DFT results

## Mg₃RhSn [No. 63]
GGA-PBEsol results
calculated bandgap: 0.00 eV

## hexagonal dicobalt germanide
r²SCAN results
volume: 11.5 Å3/atom

## MgCdZn₂Te₄ [No. 121]
r²SCAN results
magnetic moment: 0.00 μ_B/atom

## TaPt₃ [No. 11], (101̄) face
r²SCAN results
surface energy: 2.10 J/m²

## SbSiTe₃ [No. 148]
r2SCAN+rVV10 results
energy per unit area required to peel a layer from the bulk: 17.1 meV Å⁻²

## MgBeTe₂ [No. 122]
DD-RSH-CAM with spin-orbit coupling results
calculated bandgap: 2.97 eV

## Ag3SnTe3 [R-3], (2-1-13) surface
r2SCAN+rVV10 results
E_vac − E_F: 5.12 eV

## neodymium gallate [No. 62], neutral oxygen vacancy defect
HSE results
remark: 4f moments left out
change in total cell magnetization due to one vacancy: 0.00 μ_B

## bismuth monotelluride [No. 164], (0001) face
vdW-DF-cx results
E_vac − E_F: 4.78 eV

## Ca₆Al₂O [No. 12], (111̄) face
r2SCAN+rVV10 results
surface energy: 0.81 J/m²

## Na2CuAl2 [R-3m], (0001) surface
r²SCAN results
E_vac − E_F: 2.62 eV

## Mn₄Co₃ [No. 148]
r²SCAN results
shear modulus of elasticity: 105 GPa
Young modulus: 260 GPa

## RbGeIO₆ [No. 149]
an optimally tuned hybrid (PBE-based) results
optimally tuned short-range exact-exchange fraction: 29.3 %
Wannier spread Ω of the orbital used for tuning: 2.65 Å²

## Zr₃TiAs₄ [No. 156], (101̄0) face
the study of adsorption in HSE06+D4 (starting from r2SCAN's structures) results
remark: on one of two sides that nearly tie
H adsorption energy (HSE06+D4): -0.90 eV
E_ads of OH (HSE06+D4): -2.06 eV
HSE06-D4 adsorption energy of H relative to that of OH: 1.17 eV

## MgZn₂S₃ [No. 36], (010) face
r2SCAN+rVV10 results
surface energy: 0.66 J/m²

## GdIrCu [Imma]
r²SCAN results
remark: the magnetic order is undecided
magnetic moment: 2.38 μ_B/atom